Computed values

Calculations on CsKNb2O6 [R3m] with DFT-PBEsol yield an average high-frequency dielectric constant of 5.234, a polarization-averaged long-wavelength refractive index of 2.288 and a double refraction (ne − no) of -0.148.